{"formula": "monoclinic gallium sesquisulfide", "sg": "#9", "case": "point defect Ta_Ga (site 2 of 2), 1 in 12", "xc": "GGA-PBEsol", "cell spin magnetic moment [μ_B]": 2, "maximum spin magnetic moment on a single atom [μ_B]": 0.754}
{"formula": "ordered Hf0.5Zr0.5WAg", "sg": "#74", "xc": "BEEF-vdW", "remark": "doubtful: it includes the strain energy of another functional's geometry", "formation enthalpy [eV atom⁻¹]": 0.0}
{"formula": "hafnium zirconium cobalt antimonide Hf3Zr3CoSb2", "sg": "#189", "case": "neutral point defect V_Zr, 27-atom cell, from the pure elements", "xc": "GGA-PBEsol", "formation energy E_f [eV]": 3.1}
{"formula": "SrAg2Zn", "sg": "R-3m", "xc": "r²SCAN", "mean atomic volume [A^3/atom]": 24}
{"formula": "titanite-type CaGe2O5", "sg": "C2/c", "case": "Se substituting for Ge (6-fold site), 1 in 8", "xc": "r²SCAN", "length of lattice vector a [Å]": 6.615, "lattice parameter b [Å]": 8.851, "unit-cell edge length c [Å]": 6.962, "mean distance between the dopant and its 6 nearest neighbours [Å]": 2.029, "volume change per atom [%]": 2.495}
{"formula": "Ca3Mg4La", "sg": "P4/mmm", "case": "neutral Ca interstitial, 32-atom cell", "xc": "DFT-LDA", "density of electronic states g(E) within roughly 0.4 eV on either side of the Fermi level [states/eV per atom]": 0.903}
{"formula": "La2Pt4AlGe3", "sg": "P-4m2", "case": "neutral Pt vacancy (site 3 of 3), 30-atom cell", "xc": "r2SCAN+SOC", "density of electronic states g(E) within roughly 0.4 eV on either side of the Fermi level [states/eV per atom]": 0.532}
{"formula": "Y-Al compound Y2Al", "sg": "#62", "case": "(0 1 0) surface plane, 10.1 Å film", "xc": "GGA-PBEsol", "density of electronic states g(E) within roughly 0.2 eV on either side of the Fermi level [states/eV per atom]": 1.137}
{"formula": "CdP2", "sg": "Pna21", "xc": "HSE", "calculated largest energy gap near the Fermi level [eV]": 2.105, "calculated E_LUMO − E_HOMO [eV]": 2.105, "lab value": "CdP2 (phase not stated): band gap = 1.93 eV (approximate)"}
{"formula": "MnFe2Co", "sg": "P-6m2", "case": "(11-20) surface, 6.1 Å film", "xc": "GGA-PBEsol", "remark": "doubtful", "γ_surf [J/m^2]": 3.3}
{"formula": "Mg2Al3GaO8", "sg": "Cm", "xc": "r²SCAN", "mean atomic volume [A^3/atom]": 10}
{"formula": "Cu-Zn compound Cu6Zn", "sg": "#148", "xc": "SevenNet-0 (machine-learned potential)", "bulk modulus K [GPa]": 134}
{"formula": "Co-Pd-Ni compound CoPdNi3", "sg": "#8", "case": "(0 1 0) surface plane, 5.1 Å film", "xc": "GGA-PBEsol", "work function φ [eV]": 4.6}
{"formula": "potassium manganese hydride K3MnH5", "sg": "#140", "case": "neutral point defect Mn_i, 36-atom cell", "xc": "AM05", "remark": "not the ground state; doubtful", "calculated largest energy gap near the Fermi level [eV]": 0.249}
{"formula": "InGa5P4As2", "sg": "#6", "case": "neutral point defect V_Ga (site 3 of 5), 24-atom cell", "xc": "MVS", "calculated largest energy gap near the Fermi level [eV]": 0.435, "calculated E_LUMO − E_HOMO [eV]": 0.000}
{"formula": "Ag-Cu compound Ag2Cu7", "sg": "#71", "case": "(0 0 1) surface plane, 12.5 Å film", "xc": "GGA-PBEsol", "γ_surf [J/m^2]": 1.2}